Calculated properties

compound	space group	system	functional	remark	result
SnAg2Au3	No. 155	-	r2SCAN	-	mean atomic volume 18.3 Å^3/atom
AgCu5Pt2	No. 139	-	HSE12	-	mean atomic volume 13.5 Å^3/atom
Ga2ScLa	No. 123	uniaxial strain ∥ [001]: -0.5%	PBEsol	-	lowest optical-branch frequency at the BZ center (negative for an imaginary mode) 89.32 cm^-1
Ca2NI	No. 194	-	PBEsol	without LO-TO splitting	highest-frequency Γ mode without LO–TO splitting 463 cm^-1
ordered Hg0.75Zn0.25Se0.25Te0.75	No. 25	+1.6% equibiaxial strain in (001)	PBEsol	without LO-TO splitting	highest-frequency Γ mode without LO–TO splitting 178 cm^-1
ordered Sr0.5Ca0.5S	No. 166	(10-10) biaxial strain, ε∥ = +3%, ε⊥ = 0	AM05	-	strain energy 17.40 meV/atom; mean biaxial stress (tension positive) 3.485 GPa
TcBa2H7	No. 8	under +6.75% shear between [001] and [010]	PET-OMat-S+D3(BJ) (machine-learned potential)	-	strain energy 1.485 meV/atom; shear stress τ 0.419 GPa
CuNaS	No. 129	-	PET-OMAD-S (machine-learned potential)	-	elastic stiffness constant C44 26.68 GPa; Poisson's ratio (Voigt–Reuss–Hill average) 0.269; longitudinal wave velocity of the polycrystalline aggregate 4.622 km/s; polycrystalline shear wave velocity 2.600 km/s; ΘD (elastic) 339.7 K